Computed values

K3TlSc2O6 (space group C2/m) / r2SCAN / electron m* at 5° relative to the a axis: 0.58 m_0 / electron effective mass along the b axis: 0.62 m_0 / electron effective mass me* at 5° from the (001) normal: 0.95 m_0
Cu2U3S7 (space group P63) / r2SCAN / conduction-band effective mass parallel to the ab plane: 8.0 m_0 / electron m* (∥ c): 4.5 m_0
CuIn2AsTe2 (space group I-4m2) / r2SCAN+rVV10 / conduction-band effective mass parallel to the ab plane: 0.033 m_0 / electron m* (∥ c): 0.037 m_0
SrCdBiH (space group P4/nmm) / r2SCAN / conduction-band effective mass parallel to the ab plane: 0.15 m_0 / electron m* (∥ c): 0.93 m_0
NaCaAlSi2O7 (space group P21) / r2SCAN / electron m* (∥ c): 0.46 m_0 / electron effective mass along the b axis: 0.46 m_0 / effective electron mass in the a direction: 0.54 m_0
C11H15N3OS (space group P-1) / r2SCAN+rVV10 / electron m* at 5° relative to the a axis: 1.6 m_0 / me* at 3° from c: 6.0 m_0 / effective mass of electrons (2° from the normal to the a–c plane): 30 m_0
NbMoBr6Cl4 (space group P1) / r2SCAN+U+rVV10 / electron effective mass me* at 5° to [1−10]: 1.6 m_0 / electron effective mass me* at 3° to [110]: 5.1 m_0
Nb4Rh5Bi5 (space group I-4) / r2SCAN / conduction-band effective mass parallel to the ab plane: 1.4 m_0 / electron m* (∥ c): 0.33 m_0
NiNF (space group P-3m1) / r2SCAN+rVV10 / conduction-band effective mass parallel to the ab plane: 0.63 m_0 / electron m* (∥ c): 5.2 m_0
Ba3Sr3Sb4As2 (space group P-62m) / r2SCAN+rVV10 / conduction-band effective mass parallel to the ab plane: 1.9 m_0 / electron m* (∥ c): 0.051 m_0
Cs2BaCu2Cl6 (space group C2/m) / r2SCAN+rVV10 / electron effective mass along the b axis: 0.45 m_0 / electron eff. mass (7° off the (100) normal): 0.46 m_0 / me* at 7° from c: 0.54 m_0
Tl3YBi2S6 (space group C2/m) / r2SCAN+rVV10 / electron effective mass me* at 8° to [10−1]: 0.20 m_0 / electron mass transverse to that direction: 0.35 m_0